N2H4* → 2 NH2* step on Ir(111) bearing an adlayer of 7.8 NH/nm², slab area 1.03 × 10⁻¹⁴ cm² per cell; harmonic transition-state theory on optB88-vdW//rev-vdW-DF2 (remark: the same calculation in rev-vdW-DF2 missed its lab check on clean surfaces' barriers; the barrier may be too high, as the path starts above the reactants' lowest state; the layer rearranges into a higher form than its reference, and a lower one may exist; any barrier to entering the layer is left out); base-10 logarithm of the reaction probability per incident gas molecule at 300 °C, if not blocked by the layer -3.1
the reaction MoO2Br2* → MoO2Br* + Br* on Mo(110) precovered with 7.1 NH per nm², 1.12 nm² cell; harmonic transition-state theory on rev-vdW-DF2 (remark: this method missed its lab check on clean surfaces' barriers; the layer has a lower arrangement that the search missed; the layer rearranges into a higher form than its reference, and a lower one may exist; the search may have missed a lower arrangement of the layer; may be too fast, as any rise to the separated fragments isn't counted); base-10 logarithm of the reaction probability per incident gas molecule at 300 °C, if not blocked by the layer 0.0
O3* dissociation to O2* + O* on O/Rh(111) with an initial coverage of 9.9 O atoms/nm², slab area 1.01 × 10⁻¹⁴ cm² per cell; harmonic transition-state theory on r2SCAN+rVV10//rev-vdW-DF2 (remark: the same calculation in rev-vdW-DF2 missed its lab check on clean surfaces' barriers; the saddle has no imaginary mode on a rigid slab; the layer rearranges into a higher form than its reference, and a lower one may exist; the search may have missed a lower arrangement of the layer; the slab's lower magnetic state isn't used); base-10 logarithm of the reaction probability per incident gas molecule at 300 °C, if not blocked by the layer 0.0
dissociation of Si3H8* into SiH3SiH2SiH2* and H* on the Si-terminated C54 TiSi2(111) surface precovered with 10.3 Cl atoms/nm², slab area 1.36 × 10⁻¹⁴ cm² per cell; harmonic transition-state theory on r2SCAN+rVV10//rev-vdW-DF2 (remark: the same calculation in rev-vdW-DF2 missed its lab check on clean surfaces' barriers; the layer has a lower arrangement that the search missed; the surface itself rearranges; counts from the reactant's rearranged layer; the top may be too high, as its layer is in a higher form than the reactant's; may include a further rebuilding of the surface); base-10 logarithm of the reaction probability per incident gas molecule at 300 °C, if not blocked by the layer -20.1
the reaction Ru(EtCp)(dmpd)* → Ru(CH3C(CH)CHC(CH2)CH3)(EtCp)* + H* on Ru(0001) precovered with 5.0 H per nm², 1.59 nm² cell, dmpd: 2,4-dimethylpentadienyl; harmonic transition-state theory on optB88-vdW//rev-vdW-DF2 (remark: the same calculation in rev-vdW-DF2 missed its lab check on clean surfaces' barriers; the search may have missed a lower arrangement of the layer; any barrier to entering the layer is left out; may be too fast, as any rise to the separated fragments isn't counted); base-10 logarithm of the reaction probability per incident gas molecule at 300 °C, if not blocked by the layer 0.0
the reaction HCl* → Cl* + H* on Si-terminated CoSi2(111) precovered with 8.1 Cl per nm², 1.12 nm² cell; harmonic transition-state theory on optB88-vdW//rev-vdW-DF2 (remark: the same calculation in rev-vdW-DF2 missed its lab check on clean surfaces' barriers; the barrier may be too high, as the path starts above the reactants' lowest state; the surface itself rearranges); base-10 logarithm of the reaction probability per incident gas molecule at 300 °C, if not blocked by the layer -17.2
bond scission in Si3H8* giving SiH3SiH2SiH2* + H* on Si-terminated tetragonal MoSi2(112) after adsorption of an additional 16.9 Si atoms nm⁻², slab area 1.24 × 10⁻¹⁴ cm² per cell; harmonic transition-state theory on optB88-vdW//rev-vdW-DF2 (remark: the same calculation in rev-vdW-DF2 missed its lab check on clean surfaces' barriers; the layer has a lower arrangement that the search missed; the surface itself rearranges; counts from the reactant's rearranged layer); common logarithm of the reaction probability per molecule striking the surface from the gas at 300 °C -3.3
reaction AlH2(Me-amd)* → AlH(Me-amd)* + H* on Al/Ir-terminated IrAl(110), Me-amd: N,N'-dimethylacetamidinate; harmonic transition-state theory on RPBE//rev-vdW-DF2; common logarithm of the reaction probability per molecule striking the surface from the gas at 300 °C 0.0
reaction AlH3(N(CH3)3)* → AlH3* + N(CH3)3* on Al-terminated θ-CuAl2(001) precovered with 8.2 Cl per nm², slab area 1.46 × 10⁻¹⁴ cm² per cell; harmonic transition-state theory on optB88-vdW//rev-vdW-DF2 (remark: the same calculation in rev-vdW-DF2 missed its lab check on clean surfaces' barriers; the surface itself rearranges; any barrier to entering the layer is left out; no saddle, and the path may rise further; may be too fast, as any rise to the separated fragments isn't counted); base-10 logarithm of the reaction probability per incident gas molecule at 300 °C, if not blocked by the layer 0.0
the reaction Ta(CH3)3Cl2* → Ta(CH3)2Cl2* + CH3* on Si-terminated TaSi2(10-12); harmonic transition-state theory on RPBE//rev-vdW-DF2; common logarithm of the reaction probability per molecule striking the surface from the gas at 300 °C -19.3
reaction Al(C2H5)3* → Al(C2H5)2* + C2H5* on Al/Ni-terminated NiAl(110) precovered with 5.3 C2H5 per nm², slab area 0.94 × 10⁻¹⁴ cm² per cell; harmonic transition-state theory on r2SCAN+rVV10//rev-vdW-DF2 (remark: the same calculation in rev-vdW-DF2 missed its lab check on clean surfaces' barriers; counts from the reactant's rearranged layer; the top may be too high, as its layer is in a higher form than the reactant's; may be too fast, as any rise to the separated fragments isn't counted); base-10 logarithm of the reaction probability per incident gas molecule at 300 °C, if not blocked by the layer -16.8
I loss from SiI4* to give SiI3* and I* on the Si-terminated (210) facet of TiSi (axis convention b < c < a); harmonic transition-state theory on r2SCAN+rVV10//rev-vdW-DF2 (remark: the same calculation in rev-vdW-DF2 missed its lab check on barriers; it probably has a faster way to split); common logarithm of the reaction probability per molecule striking the surface from the gas at 300 °C 0.0